Simulation summary

Q: What does ωB97X-D3(BJ) give for the encounter complex for gas-phase conversion of PtF<sub>6</sub> and BCl<sub>3</sub> into PtClF<sub>5</sub> and BCl<sub>2</sub>F by ligand exchange (in the S = 1 spin state)?
A: The scissile Pt–F bond distance is 2.13 Å, the Mayer bond order (MBO) of the Pt–F bond cleaved during the reaction is 0.23, the scissile B–Cl bond distance is 1.87 Å, the Mayer bond order (MBO) of the B–Cl bond cleaved during the reaction is 0.94, the platinum–chlorine distance for the bond that the reaction forms is 3.74 Å and the Pt-Cl Mayer bond order (bond formed by the reaction) is 0.00.